crystal	space group	case	functional	remark	result
(CH3)3CNH2 on Si-terminated Mo5Si3(110)	-	-	r²SCAN+rVV10//rev-vdW-DF2	the same calculation in rev-vdW-DF2 missed its lab check	adsorption energy, with more negative values meaning stronger binding -1.12 eV; formation energy relative to CH4(g), NH3(g) and H2(g) 1.81 eV
ZrRhP	Pnma	r2SCAN structure, axes b < a < c	r2SCAN meta-GGA	its Fermi surface is small, so slight doping could change this greatly	ballistic conductance per unit area across the (001) plane 0.0483 ×10¹⁵ S/m²; ballistic conductance per unit area across the (100) plane 0.0447 ×10¹⁵ S/m²; ballistic conductance per unit area across the (010) plane 0.0462 ×10¹⁵ S/m²; ballistic conductance per unit area across the (110) plane 0.0457 ×10¹⁵ S/m²; ballistic conductance per unit area across the (101) plane 0.0460 ×10¹⁵ S/m²; ballistic conductance per unit area across the (011) plane 0.0467 ×10¹⁵ S/m²
ZrF4(100) in the β phase	-	reaction Zr* + 4 F* + HI(g) → Zr vacancy + ZrF3I(g) + HF(g) at a top Zr atom (originally bonded to 6 F), 1.54 nm² surface cell	HSE06-D3(BJ)//r²SCAN+rVV10	r2SCAN+rVV10 missed its lab check on which materials etch	overall reaction energy per atom removed 3.33 eV
a-InGaZnO (In:Ga:Zn = 4:2:3)	-	O atom (neighbours Ga at 1.93 Å (which has 5 O), Zn at 1.98 Å (4 O), In at 2.20 Å (6 O), In at 2.26 Å (5 O); 2.48 Å from the defect) at an O vacancy holding one H (charge +1; as H on metal; the missing O was bonded to 3 In and 1 Zn; nearest metals In at 2.1 Å, In at 2.3 Å, Zn at 2.3 Å, In at 2.4 Å and Zn at 3.2 Å)	r²SCAN ΔSCF	not checked against measurements; a learned potential made the glass; without the cell's charged background, about 0.2 eV higher per unit of positive charge	O 1s core-level shift (CLS) from the mean O binding energy in the pristine film -0.05 eV
Si-terminated fluorite NiSi2(111) / one sheet of graphene / Si-terminated fluorite NiSi2(111) junction	-	listed from the bottom up, matched at 3:7:3 surface cells, strained by up to 0.7%, each crystal's close-packed rows turned from the last one's by 11° then 11°, the two leads aligned, taking the sheet's zigzag rows	r²SCAN+rVV10	the same calculation in r2SCAN missed its lab check; an idealized interface	work of adhesion (between the graphene and the upper NiSi2) 0.38 J/m²
MoOCl4_ads → MoCl4_ads + O_ads on silicon-terminated Mo3Si(110)	-	-	rev-vdW-DF2	-	length of the breaking Mo-O bond in the transition state 2.76 Å; magnitude of the TS imaginary frequency with the slab atoms held fixed 138 cm⁻¹; q_Bader(ads) at the TS -2.40 e; ZPE difference between transition state and initial state -0.02 eV
gaseous TiClBr	-	name: bromochlorotitanium	ωB97M-V//ωB97X-D3(BJ)	-	contribution of titanium 3d atomic orbitals to the molecular orbital that loses an electron on vertical ionization 59 %; contribution of titanium 4s atomic orbitals to the molecular orbital that loses an electron on vertical ionization 32 %; hole-orbital RMS radius (vertical ionisation) 1.4 Å
a free-standing (001) film of 6 cation layers cut from α-PbO2-type (Pbcn) TiO2	-	indexed on a 4.5 × 5.5 × 4.9 Å cell, bare	one-shot HSE06 on r²SCAN+rVV10 orbitals and geometries	not checked against measurements; the k-mesh can miss a band edge	ionisation potential averaged over the two faces 7.97 eV
methylated a-SiO2 slab modeling SiOCH, bearing 2.8 Si-CH3 groups and 1.4 OH groups per nm²	-	reaction O-[C3H9Si]* + CoCp2 → O-Co(C5H5)* + [C3H9Si]C5H5 (CoCp2 = bis(cyclopentadienyl)cobalt) at a full inhibitor layer of (dimethylamino)trimethylsilane (bound by SiMe3(NMe2) + H* → SiC3H9* + C2H7N; 0.7 per nm²), 1.45 nm² surface unit cell, gas-phase pressure of 10 Pa	transition-state theory on HSE06-D3(BJ)//r²SCAN+rVV10	not checked against measurements; a higher saddle may lie on the way; from a constrained structure, not a true saddle; its electronic state is in doubt; one patch of a glass that a learned potential made; the slab may have a lower form; with estimated vibrations	log10 of the net turnover frequency in s⁻¹ at 150 °C, neglecting competing reactions -31.0; log10 of the net turnover frequency in s⁻¹ at 250 °C, neglecting competing reactions -25.1; log10 of the net turnover frequency in s⁻¹ at 350 °C, neglecting competing reactions -21.1
ZnTe	F-43m	Co on Zn's site	r²SCAN+rVV10 with HSE06 band edges	this method missed its lab check	maximum stable charge state, q_max 0.00 e; lowest stable net charge -1 e
orthorhombic GeAsSe	Pnna	chlorine interstitial defect (Cl_{i})	r²SCAN+rVV10 with HSE06 band edges	a lower state may be missing; a further charge may be stable	maximum stable charge state, q_max 1 e; lowest stable net charge -1 e
NH overlayer on CsCl-structured RuSi(110) with both Ru and Si exposed	-	surface cell area 0.97 nm²	optB88-vdW//rev-vdW-DF2	not checked against measurements; the surface itself rearranges; lies above a mixture of thinner and denser layers in rev-vdW-DF2	mean energy of formation per adsorbate from NH3(g) and H2(g) at 9.3 per nm² -0.09 eV; mean energy of formation per adsorbate from NH3(g) and H2(g) at 13.4 per nm² 0.05 eV
bare Mo(110)	-	reaction Hf(NMe2)4 → C8H23HfN4* + H* (by C-H scission; Hf(NMe2)4 = tetrakis(dimethylamido)hafnium) at a full inhibitor layer of 3-hexyne (bound by hexyne → C6H9* + ½ H2; 3.3 per nm²), 1.54 nm² cell	rev-vdW-DF2//r²SCAN+rVV10	not checked against measurements	ΔETS (vs. separated reactants) 1.80 eV; activation barrier from the adsorbed state 2.43 eV; change in transition-state energy due to the inhibitor (inhibited − uninhibited, most favorable site on each) 4.62 eV
hydrolysis of the Ge–Si bond in the SiGe cluster model Ge(SiH3)2(OH)-SiH3 by H2O in aqueous solution	-	neat H₂O, 3 added explicit H₂O, direct route other than the lowest-lying one located, no intermediate adduct	LC-ωPBE-D3(BJ)/SMD//B3LYP-D4	this method missed its lab check; ωB97M-V's barriers for Ge and SiGe are far above those from measured etch rates	free energy of activation ΔG_act (25 °C, max. rise from reactants or any prior minimum) 176.7 kJ/mol
AlN(0001) fully covered by NH2 and NH3 in a 3:1 ratio, one per top Al site	-	trimethoxy(propyl)silane adsorbed, 1.00 nm² surface unit cell, gas-phase pressure of 10 Pa	transition-state theory on rev-vdW-DF2//r²SCAN+rVV10	not checked against measurements; the polar slab has an unscreened field	log10 of the equilibrium fractional coverage of the molecular (non-dissociated) precursor state at 250 °C, ignoring its reactions -8.0
Zn-O bond cleavage in Zn(OH)(H2O)2-OIn(OH)2(H2O) (a cluster model for In, Ga, Zn or Sn oxides such as IGZO or ITO) by OH⁻ in aqueous solution	-	with 3 extra water molecules treated explicitly, 1 mol L⁻¹ etchant, via hydrolysis	ωB97M-V/C-PCM//B3LYP-D4	this method missed its lab check; includes the metal's uptake of water; the metal may hold too few waters; forms with a further bridge, which can be much lower, were left out	complexation free energy at 25 °C (reactant complex minus separated reactants) -65.7 kJ/mol; G(TS) − ΣG(isolated reactants) for Zn–O bond cleavage at 25 °C -10.6 kJ/mol; Gibbs free energy of the product complex relative to the separated reactants at 25 °C -32.2 kJ/mol
Ga-Zn-O in the amorphous phase (Ga:Zn at. ratio 1:1)	-	O atom (bonded to 1 Ga and 2 Zn; 2.59 Å from the defect) at interstitial H (charge -1; as a hydroxyl; nearest metals Ga at 2.3 Å, Zn at 2.5 Å, Zn at 2.8 Å, Zn at 2.9 Å and Zn at 3.0 Å)	r2SCAN meta-GGA	not checked against measurements; a learned potential made the glass; metals trap two of the electrons, and in HSE06 such forms are almost never as stable as charge +1; includes a lasting rearrangement of the glass; without the cell's charged background, about 0.2 eV higher per unit of positive charge; with the core hole its sign may differ	initial-state O 1s core-level shift (CLS) from the mean O binding energy in the defect-free film -0.09 eV; change in the atom's initial-state O 1s binding energy on introducing the defect 0.33 eV
substitutional H on the S site in freestanding 1T-ZrS2 monolayer	-	-	HSE06 hybrid DFT	a carrier spreads over the cell; such sites, shapes and spins missed their lab check	overall spin moment when the charge is 0 1 μB; d(H–Zr) to the nearest neighbour at q = 0 2.29 Å; Bader partial charge on the H atom, cell charge 0 -0.65 e
Cl at the Σ13 (320)[001] symmetric tilt grain boundary in fcc Cu	-	one solute atom per 0.69 nm²	GGA-PBEsol	only its sign in r2SCAN was checked against measurements	effect of solute on work of separation, per solute atom, Rice-Wang (positive = cohesion-enhancing, negative = embrittling), without solute rearrangement to other surface sites -2.42 eV
the reaction Si3H8* + F* → SiH3SiH2SiH2* + HF* on Si-terminated PtSi(011) (axes b < a < c)	-	-	harmonic transition-state theory on optB88-vdW//rev-vdW-DF2	the same calculation in rev-vdW-DF2 missed its lab check on barriers; only an estimate, as no saddle converged	log10 of the forward rate constant in site⁻¹ s⁻¹ at 200 °C and unit coverages -7.4; log10 of the forward rate constant in site⁻¹ s⁻¹ at 300 °C and unit coverages -4.0; log10 of the forward rate constant in site⁻¹ s⁻¹ at 400 °C and unit coverages -1.5; log10 of the reverse rate coefficient in s⁻¹ per surface site at 300 °C, for unit coverages of the reacting species 3.6
the gas-phase dissociation SbCl2(NCO)⁺ → SbCl2⁺ + NCO	-	-	ωB97M-V//ωB97X-D3(BJ)	not checked against measurements	energy of dissociation at 0 K 1.41 eV
loss of H⁺ from gas-phase GaH(OH2)⁺ leaving neutral Ga(OH2)	-	-	ωB97M-V//ωB97X-D3(BJ)	not checked against measurements	energy of dissociation at 0 K 8.95 eV
polar orthorhombic Pca2₁ Hf0.5Zr0.5O2 with an O vacancy at the 180° domain wall on (100)	-	polar layers in register with no change of tetragonal pattern, alternating cation planes normal to c, defect with q = 0 at (0.25, 0.75, 0.25) referred to the non-polar parent cell, O site in 3-fold coordination, domain boundary area of 51 Å² per defect	LDA on r²SCAN+rVV10 geometries	not checked against measurements; the wall slides freely from some places; the fixed cell favours places midway through a step	defect binding energy at the domain wall, where positive values favor binding 0.081 eV
layered hexagonal (held flat) Al0.75Sc0.25N with Lu on 8.33% of the cation sites	-	stress-free, one quasi-random Al32Sc12Lu4N48 cell	r2SCAN meta-GGA	not checked against measurements	a-axis lattice parameter 3.449 Å; unit-cell parameter c 4.327 Å